Simulation summary

Q: What does r²SCAN give for tetragonal Pt5Rh4 (space group I4/mmm)?
A: The elastic constant C33 is 386.9 GPa, the elastic constant C44 is 124.7 GPa, the Poisson's ratio (Hill average) is 0.330, the longitudinal speed of sound in a polycrystal is 4.882 km/s, the transverse speed of sound in a polycrystal is 2.459 km/s and the elastic Debye temperature is 336.0 K.

Q: What does PBEsol+DMFT give for a neutral Mn monovacancy in tetragonal Al2ZnCu4Mn (space group P4/mmm) (32-site supercell)?
A: The largest lasting moment of a d shell in the paramagnet is 3.115 μB and the largest instantaneous moment of a d shell is 3.339 μB.

Q: What does TM give for EuGe2-type barium disilicide?
A: The density of states within about 0.4 eV of the Fermi level is 0.319 states/eV per atom.

Q: What does r2SCAN+D3(BJ) give for Lu substituting for Nb (site 2 of 2) in NbSe2 (space group P63/mmc) (1 in 12)?
A: The density of states within about 0.4 eV of the Fermi level is 0.569 states/eV per atom.

Task: estimate the HSE result for a Pt-on-Rh substitution (next to 11 Nb and 3 Rh) in orthorhombic Rh3Nb13 (space group Amm2) (substituted fraction x = 1/6).
Answer: density of states within about 0.4 eV of the Fermi level 0.643 states/eV per atom

Q: What does GGA-PBEsol give for the (110) facet of tetragonal Ru5Hf4Y (space group P4/mmm) (film thickness 4.6 Å)?
A: The surface energy is 2.22 J/m2.

Q: What does DFT-LDA give for Zr5AlSb3 (space group P63/mcm)?
A: The density of states within about 0.4 eV of the Fermi level is 0.487 states/eV per atom.

Task: estimate the HSE result for the (100) surface of ScRhPtIn (space group I-4m2) (8.5 Å film).
Answer: work function 3.96 eV

Q: What does GGA-PBEsol give for hexagonal GaAuSc (space group P-62m)?
A: The density of states within about 0.4 eV of the Fermi level is 0.345 states/eV per atom, the shear modulus (Hill average) is 61.97 GPa, the Young's modulus (Hill average) is 158.0 GPa, the elastic constant C11 is 208.9 GPa, the elastic constant C12 is 75.98 GPa and the elastic constant C13 is 88.31 GPa.

Task: estimate the vdW-DF-C09 result for monoclinic IrZnLa2O6 (space group P2_1/c).
Answer: net magnetic moment 0.09 μB/atom

Q: What does GGA-PBEsol give for monoclinic In5AlGa6Zn4 (space group C2/m)?
A: The density of states within about 0.4 eV of the Fermi level is 0.378 states/eV per atom.

Task: estimate the r²SCAN result for a S-on-F substitution (next to 1 Zn) in tetragonal ZnFr2F4 (space group I4/mmm) (substituted fraction x = 1/20).
Answer: calculated widest gap near the Fermi level 3.612 eV and calculated gap between filled and empty levels 0.000 eV

Task: estimate the r²SCAN result for the (110) facet of tetragonal Pd3CrTi4 (space group P4/mmm) (film thickness 8.3 Å) (remark: doubtful).
Answer: work function 4.18 eV

Task: estimate the HSE result for the (100) facet of orthorhombic MoTaHf2Si2 (space group Pmn2_1) (film thickness 3.5 Å).
Answer: calculated band gap 0.00 eV

Q: What does r²SCAN give for the (10-10) facet of trigonal CoV2BaO8 (space group P-3) (film thickness 13.4 Å)?
A: The largest spin moment on one atom is 0.802 μB.

Q: What does HSE give for a (100) film of ScPd5Ag2 (about 8 Å thick ({110} on the underlying tetragonal axes), with Au for the outermost Ag)?
A: The density of states within about 0.2 eV of the Fermi level is 0.291 states/eV per atom.